First-principles data

DD-r2SCANH with spin-orbit coupling gives rhombohedral LaTlSe2 (R-3m, No. 166) an excess of the least direct gap over the band gap by DD-r2SCANH of 0.50 eV.

DD-r2SCANH with spin-orbit coupling predicts that rhombohedral Ba4Sb2IBr (R-3m, No. 166) has an excess of the least direct gap over the band gap by DD-r2SCANH of 0.17 eV.

DD-r2SCANH with spin-orbit coupling gives CuGaSnSe4 (I-4) an excess of the least direct gap over the band gap by DD-r2SCANH of 0.00 eV.

DD-r2SCANH with spin-orbit coupling gives monoclinic BiRb2CsF6 (P2_1, No. 4) an excess of the least direct gap over the band gap by DD-r2SCANH of 0.00 eV.

DD-r2SCANH with spin-orbit coupling gives trigonal Hf2Ba3GeO9 (P-3m1, No. 164) an excess of the least direct gap over the band gap by DD-r2SCANH of 0.21 eV.

DD-r2SCANH with spin-orbit coupling predicts that tetragonal Hf2BaRaO6 (P4/mmm, No. 123) has an excess of the least direct gap over the band gap by DD-r2SCANH of 0.00 eV.

DD-r2SCANH with spin-orbit coupling gives rhombohedral LuCsTe2 (R-3m, No. 166) an excess of the least direct gap over the band gap by DD-r2SCANH of 0.70 eV.

DD-r2SCANH with spin-orbit coupling predicts that delafossite CuYO2 (R-3m, No. 166) has an excess of the least direct gap over the band gap by DD-r2SCANH of 0.09 eV.

DD-r2SCANH with spin-orbit coupling gives cubic LiCsS (P2_13, No. 198) an excess of the least direct gap over the band gap by DD-r2SCANH of 0.05 eV.

DD-r2SCANH with spin-orbit coupling predicts that NaLi3MoO5 (P-1) has an excess of the least direct gap over the band gap by DD-r2SCANH of 0.03 eV.

DD-r2SCANH with spin-orbit coupling gives monoclinic LiRbB2O4 (P2_1, No. 4) an excess of the least direct gap over the band gap by DD-r2SCANH of 0.10 eV.

DD-r2SCANH with spin-orbit coupling predicts that tetragonal ZnBaO2 (I-42d, No. 122) has an excess of the least direct gap over the band gap by DD-r2SCANH of 0.00 eV.

DD-r2SCANH with spin-orbit coupling gives tetragonal AgKTe (P4/nmm, No. 129) an excess of the least direct gap over the band gap by DD-r2SCANH of 0.00 eV.

DD-r2SCANH with spin-orbit coupling gives KLiGeF6 (R3) an excess of the least direct gap over the band gap by DD-r2SCANH of 0.07 eV.

DD-r2SCANH with spin-orbit coupling gives RhSbO4 (I41md) an excess of the least direct gap over the band gap by DD-r2SCANH of 0.16 eV.

DD-r2SCANH with spin-orbit coupling predicts that Ruddlesden–Popper SnCs2I4 has an excess of the least direct gap over the band gap by DD-r2SCANH of 0.00 eV.

DD-r2SCANH with spin-orbit coupling gives orthorhombic WCsOF5 (Imm2, No. 44) an excess of the least direct gap over the band gap by DD-r2SCANH of 0.00 eV.

DD-r2SCANH with spin-orbit coupling gives Rb2NbSCl5 (I4mm) an excess of the least direct gap over the band gap by DD-r2SCANH of 0.02 eV.

DD-r2SCANH predicts that tetragonal KH2PO4 (I-42d, No. 122) has an excess of the least direct gap over the band gap by DD-r2SCANH of 0.00 eV.

DD-r2SCANH with spin-orbit coupling predicts that RbAl(SO4)2 (P-3m1) has an excess of the least direct gap over the band gap by DD-r2SCANH of 0.03 eV.

DD-r2SCANH with spin-orbit coupling gives BaCa2Br6 (P-31m) an excess of the least direct gap over the band gap by DD-r2SCANH of 0.00 eV.

DD-r2SCANH with spin-orbit coupling predicts that cubic ZrNCl (P2_13, No. 198) has an excess of the least direct gap over the band gap by DD-r2SCANH of 0.40 eV.

DD-r2SCANH with spin-orbit coupling gives tetragonal Li4Rb2Te3 (I4/mmm, No. 139) an excess of the least direct gap over the band gap by DD-r2SCANH of 0.04 eV.

DD-r2SCANH with spin-orbit coupling gives tetragonal Zn4RbP3 (P4/mmm, No. 123) an excess of the least direct gap over the band gap by DD-r2SCANH of 0.00 eV.